We ran r²SCAN with HSE06 band edges on antisite Mo on the Nd sublattice in RbNdMo₂O₈ [No. 60] and found that its zero phonon line (electron capture at charge +2) is 3.02 eV, its relaxation energy (electron capture at charge +2) is 1.00 eV, its mean phonon energy (electron capture at charge +2) is 69 meV, its classical barrier to nonradiative capture (electron capture at charge +2) is 1.02 eV, its emission peak if radiative (electron capture at charge +2) is 2.02 eV and its emission width at 300 K (electron capture at charge +2) is 0.66 eV.

When interstitial W in Tb₃WO₆(BO₃) [No. 173] is calculated with r²SCAN with HSE06 band edges (remark: further charges may be stable), the zero phonon line (electron capture at charge +5) is 2.94 eV, the relaxation energy (electron capture at charge +5) is 1.46 eV, the mean phonon energy (electron capture at charge +5) is 47 meV, the lower bound on the Huang Rhys factor (electron capture at charge +5) is 31.0, the classical barrier to nonradiative capture (electron capture at charge +5) is 0.37 eV and the emission peak if radiative (electron capture at charge +5) is 1.47 eV.

We ran HSE06 on Sb on the Sn site in stannite CCdTS [No. 121] and found that its zero phonon line (hole capture at charge 0) is 0.79 eV, its relaxation energy (hole capture at charge 0) is 0.36 eV, its mean phonon energy (hole capture at charge 0) is 32 meV, its lower bound on the Huang Rhys factor (hole capture at charge 0) is 11.4, its classical barrier to nonradiative capture (hole capture at charge 0) is 0.12 eV and its emission peak if radiative (hole capture at charge 0) is 0.42 eV.

We ran r²SCAN with HSE06 band edges on Nb on the W site in BaW₂TeO₉ [No. 4] (2a (0.28, 0.52, 0.26)) and found that its zero phonon line (electron capture at charge 0) is 3.41 eV, its relaxation energy (electron capture at charge 0) is 1.42 eV, its mean phonon energy (electron capture at charge 0) is 49 meV, its lower bound on the Huang Rhys factor (electron capture at charge 0) is 29.3, its classical barrier to nonradiative capture (electron capture at charge 0) is 0.70 eV and its emission peak if radiative (electron capture at charge 0) is 1.99 eV.

When Nb on the Th site in Rb₄ThMo₄O₁₆ [No. 15] is calculated with r²SCAN with HSE06 band edges (remark: further charges may be stable), the zero phonon line (hole capture at charge 0) is 3.68 eV, the relaxation energy (hole capture at charge 0) is 0.70 eV, the mean phonon energy (hole capture at charge 0) is 90 meV, the lower bound on the Huang Rhys factor (hole capture at charge 0) is 7.8, the classical barrier to nonradiative capture (hole capture at charge 0) is 3.16 eV and the emission peak if radiative (hole capture at charge 0) is 2.98 eV.

We ran r²SCAN with HSE06 band edges on interstitial B in α-rhombohedral boron (remark: further charges may be stable) and found that its zero phonon line (electron capture at charge +1) is 1.05 eV, its relaxation energy (electron capture at charge +1) is 0.22 eV, its mean phonon energy (electron capture at charge +1) is 66 meV, its emission peak if radiative (electron capture at charge +1) is 0.83 eV and its emission width at 300 K (electron capture at charge +1) is 0.31 eV.

When Fe on the Sc site in BiScO₃ (bismuth scandate) [No. 161] is calculated with r²SCAN with HSE06 band edges (remark: further charges may be stable), the zero phonon line (electron capture at charge +2) is 3.05 eV, the relaxation energy (electron capture at charge +2) is 1.06 eV, the mean phonon energy (electron capture at charge +2) is 64 meV, the emission peak if radiative (electron capture at charge +2) is 1.99 eV and the emission width at 300 K (electron capture at charge +2) is 0.67 eV.

We ran r²SCAN with HSE06 band edges on W on Ta's site in T-YTaO4 [I41/a] and found that its zero phonon line (hole capture at charge 0) is 4.24 eV, its relaxation energy (hole capture at charge 0) is 1.03 eV, its mean phonon energy (hole capture at charge 0) is 84 meV, its lower bound on the Huang Rhys factor (hole capture at charge 0) is 12.3, its classical barrier to nonradiative capture (hole capture at charge 0) is 2.48 eV and its emission peak if radiative (hole capture at charge 0) is 3.20 eV.

When interstitial Ba in BaZnP2O7 [P-1] is calculated with r²SCAN with HSE06 band edges (remark: further charges may be stable), the zero phonon line (hole capture at charge +1) is 3.37 eV, the relaxation energy (hole capture at charge +1) is 0.71 eV, the emission peak if radiative (hole capture at charge +1) is 2.66 eV and the emission width at 300 K (hole capture at charge +1) is 0.69 eV.

We ran HSE06 on substitutional Te in Si (silicon) (remark: further charges may be stable) and found that its zero phonon line (hole capture at charge +1) is 0.67 eV, its relaxation energy (hole capture at charge +1) is 0.09 eV, its mean phonon energy (hole capture at charge +1) is 46 meV, its emission peak if radiative (hole capture at charge +1) is 0.58 eV and its emission width at 300 K (hole capture at charge +1) is 0.18 eV.

When interstitial Ti in monoclinic ZrO2 [P21/c] is calculated with DD-RSH-CAM, the zero phonon line (hole capture at charge +3) is 3.16 eV, the relaxation energy (hole capture at charge +3) is 1.41 eV, the mean phonon energy (hole capture at charge +3) is 68 meV, the lower bound on the Huang Rhys factor (hole capture at charge +3) is 20.8, the classical barrier to nonradiative capture (hole capture at charge +3) is 0.55 eV and the emission peak if radiative (hole capture at charge +3) is 1.75 eV.

We ran HSE06 on interstitial W in diamond-cubic Ge [Fd-3m] and found that its zero phonon line (hole capture at charge 0) is 0.41 eV and its relaxation energy (hole capture at charge 0) is 0.47 eV.

We ran r²SCAN with HSE06 band edges on antisite Ge on the Mg sublattice in Sr₂MgGe₂O₇ [No. 113] (remark: further charges may be stable) and found that its zero phonon line (hole capture at charge 0) is 3.56 eV, its relaxation energy (hole capture at charge 0) is 1.79 eV, its mean phonon energy (hole capture at charge 0) is 47 meV, its lower bound on the Huang Rhys factor (hole capture at charge 0) is 38.4, its classical barrier to nonradiative capture (hole capture at charge 0) is 0.44 eV and its emission peak if radiative (hole capture at charge 0) is 1.77 eV.

When Ba on the B site in h-boron nitride [No. 194] is calculated with r²SCAN+rVV10 with HSE06 band edges, the zero phonon line (electron capture at charge 0) is 3.12 eV, the relaxation energy (electron capture at charge 0) is 0.74 eV, the mean phonon energy (electron capture at charge 0) is 103 meV, the classical barrier to nonradiative capture (electron capture at charge 0) is 1.91 eV, the emission peak if radiative (electron capture at charge 0) is 2.38 eV and the emission width at 300 K (electron capture at charge 0) is 0.66 eV.

We ran DD-RSH-CAM on K on In's site in ZnInGaO4 [R3m] (remark: further charges may be stable) and found that its zero phonon line (electron capture at charge 0) is 2.33 eV, its relaxation energy (electron capture at charge 0) is 1.13 eV, its mean phonon energy (electron capture at charge 0) is 45 meV, its lower bound on the Huang Rhys factor (electron capture at charge 0) is 25.3, its classical barrier to nonradiative capture (electron capture at charge 0) is 0.32 eV and its emission peak if radiative (electron capture at charge 0) is 1.20 eV.

When As on the Hf site in monoclinic hafnium dioxide [No. 14] is calculated with r²SCAN with HSE06 band edges, the zero phonon line (electron capture at charge +1) is 3.09 eV.

When interstitial Nb in NbSbO4 [Pna21] is calculated with r²SCAN with HSE06 band edges (remark: further charges may be stable), the zero phonon line (hole capture at charge 0) is 2.43 eV, the relaxation energy (hole capture at charge 0) is 0.33 eV, the emission peak if radiative (hole capture at charge 0) is 2.10 eV and the emission width at 300 K (hole capture at charge 0) is 0.45 eV.

We ran r²SCAN with HSE06 band edges on interstitial O in Ba3Sc4O9 [R-3m] (remark: further charges may be stable) and found that its zero phonon line (electron capture at charge 0) is 3.18 eV.

We ran r²SCAN with HSE06 band edges on vanadium on the Ga site in ordered Ga₀.₅Al₀.₅F₃ [No. 148] and found that its zero phonon line (electron capture at charge +1) is 4.89 eV, its relaxation energy (electron capture at charge +1) is 1.48 eV, its mean phonon energy (electron capture at charge +1) is 83 meV, its lower bound on the Huang Rhys factor (electron capture at charge +1) is 17.9, its classical barrier to nonradiative capture (electron capture at charge +1) is 1.96 eV and its emission peak if radiative (electron capture at charge +1) is 3.41 eV.